Simulation summary

gas-phase dissociation AlF3(thf) → AlF2(thf) + F, thf: tetrahydrofuran
functional: B2GP-PLYP-D3(BJ)//ωB97X-D3(BJ)
remark: not checked against measurements
bond dissociation energy at 0 K: 7.16 eV

gas-phase dissociation TiF4(NCMe) → TiF3(NCMe) + F, NCMe: acetonitrile
functional: B2GP-PLYP-D3(BJ)//ωB97X-D3(BJ)
remark: not checked against measurements
bond dissociation energy at 0 K: 5.38 eV

the gas-phase dissociation TiOI → TiI + O
functional: r²SCAN-D4//ωB97X-D3(BJ)
remark: not checked against measurements
bond dissociation energy at 0 K: 7.12 eV

GeH2(GeH3) → GeH(GeH3) + H (gas phase)
functional: PBE0-D3(BJ)//ωB97X-D3(BJ)
remark: not checked against measurements
bond dissociation energy at 0 K: 2.49 eV

gas-phase dissociation SiH3(OSiMe3) → SiH2(OSiMe3) + H
functional: r²SCAN-D4//ωB97X-D3(BJ)
remark: not checked against measurements
bond dissociation energy at 0 K: 3.74 eV

the gas-phase dissociation BiH → Bi + H
functional: ωB97M-V//ωB97X-D3(BJ)
remark: not checked against measurements
bond dissociation energy at 0 K: 2.24 eV

the gas-phase dissociation AlF(OH)2 → Al(OH)2 + F
functional: B2GP-PLYP-D3(BJ)//ωB97X-D3(BJ)
remark: not checked against measurements
bond dissociation energy at 0 K: 6.71 eV

RuHF → RuF + H (gas phase)
functional: ωB97M-V//ωB97X-D3(BJ)
remark: not checked against measurements; a ground state's spin is unsure
bond dissociation energy at 0 K: 2.55 eV

the gas-phase dissociation ZnMe(StBu) → ZnMe + StBu
functional: B2GP-PLYP-D3(BJ)//ωB97X-D3(BJ)
remark: not checked against measurements
bond dissociation energy at 0 K: 3.47 eV

gas-phase dissociation NsBu2 → CH3CH2CHNCH(CH3)CH2CH3 + CH3, parent molecule: di-sec-butylaminyl radical
functional: B2GP-PLYP-D3(BJ)//ωB97X-D3(BJ)
remark: not checked against measurements
bond dissociation energy at 0 K: 0.71 eV

bond scission in a free SiH2(NSi2H6) molecule to form SiH2 and NSi2H6
functional: CCSD(T)//ωB97X-D3(BJ)
remark: not checked against measurements
bond dissociation energy at 0 K: 3.75 eV

gas-phase dissociation GeEt3Cl → GeEt3 + Cl
functional: ωB97M-V//ωB97X-D3(BJ)
remark: not checked against measurements
bond dissociation energy at 0 K: 4.55 eV

BHFCl → BFCl + H (gas phase)
functional: B2GP-PLYP-D3(BJ)//ωB97X-D3(BJ)
remark: not checked against measurements
bond dissociation energy at 0 K: 4.45 eV

Si(O)HBr → SiHBr + O (gas phase)
functional: B2GP-PLYP-D3(BJ)//ωB97X-D3(BJ)
remark: not checked against measurements
bond dissociation energy at 0 K: 6.02 eV

the gas-phase dissociation SiH2(nPr) → SiH(nPr) + H
functional: CCSD(T)//ωB97X-D3(BJ)
remark: not checked against measurements
bond dissociation energy at 0 K: 2.85 eV

gas-phase dissociation SiH(OEt) → SiH + OEt
functional: PBE0-D3(BJ)//ωB97X-D3(BJ)
remark: not checked against measurements; a structure keeps a stray imaginary mode
bond dissociation energy at 0 K: 4.40 eV

gas-phase dissociation AlMe(nBu) → Al(nBu) + CH3
functional: r²SCAN-D4//ωB97X-D3(BJ)
remark: not checked against measurements
bond dissociation energy at 0 K: 2.07 eV

the gas-phase dissociation HfCpMe2 → HfMe2 + Cp
functional: PBE0-D3(BJ)//ωB97X-D3(BJ)
remark: not checked against measurements; the spin-orbit correction may lower a closed shell slightly too much
bond dissociation energy at 0 K: 4.43 eV

gas-phase dissociation GeCl3(OMe) → GeCl2(OMe) + Cl
functional: ωB97M-V//ωB97X-D3(BJ)
remark: not checked against measurements
bond dissociation energy at 0 K: 3.87 eV

gas-phase dissociation PtMe(cod) → PtMe + cod, cod: 1,5-cyclooctadiene
functional: B2GP-PLYP-D3(BJ)//ωB97X-D3(BJ)
remark: not checked against measurements
bond dissociation energy at 0 K: 2.38 eV

gas-phase dissociation CoCp(C2H4) → Co(C2H4) + Cp
functional: r²SCAN-D4//ωB97X-D3(BJ)
remark: not checked against measurements; a ground state's spin is unsure
bond dissociation energy at 0 K: 3.98 eV

gas-phase dissociation Se(NH2)(NEtMe) → Se(NEtMe) + NH2
functional: B2GP-PLYP-D3(BJ)//ωB97X-D3(BJ)
remark: not checked against measurements
bond dissociation energy at 0 K: 2.11 eV

gas-phase dissociation GeMe2F → GeMe2 + F
functional: B2GP-PLYP-D3(BJ)//ωB97X-D3(BJ)
remark: not checked against measurements; a structure keeps a stray imaginary mode
bond dissociation energy at 0 K: 4.38 eV

gas-phase dissociation Mo(NtBu)Br2 → MoBr2 + NtBu
functional: ωB97M-V//ωB97X-D3(BJ)
remark: not checked against measurements
bond dissociation energy at 0 K: 4.79 eV